First-principles data

[r²SCAN] YPtGe (space group P-6m2): reflectance (λ = 450 nm) = 39 %, reflectance (λ = 550 nm) = 52 %, reflectance (λ = 633 nm) = 53 %, reflectance (λ = 650 nm) = 54 %
[r²SCAN] TaCuS₂ (space group P6₃mc): L* (CIELAB colour) = 71, a* (CIELAB colour) = -2, CIELAB b* = 7, C* (CIELAB color) = 7